When the dissociative attachment process e + (SiF3)2O → F + SiF3OSiF2⁻ in the gas phase (parent molecule: hexafluorodisiloxane) is calculated with r2SCAN-D4//ωB97X-D3(BJ) (remark: not checked against measurements), the thermodynamic threshold energy at 0 K is 4.37 eV.
When the gas-phase dissociative ionization e⁻ + ZnCl2(SMe2) → ZnCl(SMe2)⁺ + Cl + 2 e⁻ is calculated with ωB97M-V//ωB97X-D3(BJ) (remark: not checked against measurements), the thermodynamic threshold energy at 0 K is 10.56 eV.
When electron-impact dissociative attachment of RhOI2 gas forming RhI2 and O⁻ is calculated with PBE0-D3(BJ)//ωB97X-D3(BJ) (remark: not checked against measurements; a ground state's spin is unsure), the thermodynamic threshold energy at 0 K is 2.16 eV.
We ran CCSD(T)//ωB97X-D3(BJ) on the reaction RuI2(CO)(g) + e⁻ → RuI2⁺(g) + CO(g) + 2e⁻ (remark: not checked against measurements; a ground state's spin is unsure) and found that its thermodynamic threshold energy at 0 K is 10.25 eV.
We ran ωB97M-V//ωB97X-D3(BJ) on the gas-phase dissociative ionization e⁻ + ZrCl4(AsH3) → ZrCl3(AsH3)⁺ + Cl + 2 e⁻ (remark: not checked against measurements) and found that its thermodynamic threshold energy at 0 K is 11.20 eV.
We ran B2GP-PLYP-D3(BJ)//ωB97X-D3(BJ) on electron-impact dissociative attachment of VF4 gas forming VF3 and F⁻ (remark: not checked against measurements; a structure keeps a stray imaginary mode) and found that its thermodynamic threshold energy at 0 K is 1.29 eV.
We ran r2SCAN-D4//ωB97X-D3(BJ) on the formation of the TaF3(OH)⁺/F⁻ ion pair in electron collisions with free TaF4(OH) molecules (remark: not checked against measurements) and found that its thermodynamic threshold energy at 0 K is 9.75 eV.
We ran PBE0-D3(BJ)//ωB97X-D3(BJ) on the gas-phase dissociative ionization e⁻ + Ge(CH2SiMe3)Cl3 → GeCl3 + CH2SiMe3⁺ (rearranged) + 2 e⁻ (remark: not checked against measurements) and found that its thermodynamic threshold energy at 0 K is 9.72 eV.
We ran PBE0-D3(BJ)//ωB97X-D3(BJ) on the reaction AlCl(AsH3)(g) + e⁻ → AlCl⁺(g) + AsH3(g) + 2e⁻ (remark: not checked against measurements) and found that its thermodynamic threshold energy at 0 K is 9.27 eV.
We ran B2GP-PLYP-D3(BJ)//ωB97X-D3(BJ) on the gas-phase dissociative ionization e⁻ + Ge(NHMe)(NEtMe) → Ge(NEtMe) + NHMe⁺ (rearranged) + 2 e⁻ (remark: not checked against measurements) and found that its thermodynamic threshold energy at 0 K is 9.25 eV.
We ran PBE0-D3(BJ)//ωB97X-D3(BJ) on the gas-phase dissociative electron attachment e⁻ + HfOBr → HfO + Br⁻ (remark: not checked against measurements) and found that its thermodynamic threshold energy at 0 K is 0.51 eV.
When the electron-induced ion-pair dissociation of gaseous GaH2(OH2) into H2O⁺ and GaH2⁻ is calculated with r2SCAN-D4//ωB97X-D3(BJ) (remark: not checked against measurements), the thermodynamic threshold energy at 0 K is 11.69 eV.
When the gas-phase electron-impact dissociative ionization GaCl3(PH3) + e⁻ → PH3⁺ + GaCl3 + 2e⁻ is calculated with ωB97M-V//ωB97X-D3(BJ) (remark: not checked against measurements), the thermodynamic threshold energy at 0 K is 10.48 eV.
When the gas-phase ion-pair formation e⁻ + GeFBr3 → GeBr3⁺ + F⁻ + e⁻ is calculated with ωB97M-V//ωB97X-D3(BJ) (remark: not checked against measurements), the thermodynamic threshold energy at 0 K is 9.72 eV.
We ran r2SCAN-D4//ωB97X-D3(BJ) on the gas-phase electron-impact dissociative ionization WO(OH)2 + e⁻ → OH⁺ + WO(OH) + 2e⁻ (remark: not checked against measurements) and found that its thermodynamic threshold energy at 0 K is 18.18 eV.
We ran CCSD(T)//ωB97X-D3(BJ) on the gas-phase dissociative ionization e⁻ + ZnMe(OEt) → Zn(OEt) + CH3⁺ + 2 e⁻ (remark: not checked against measurements) and found that its thermodynamic threshold energy at 0 K is 13.10 eV.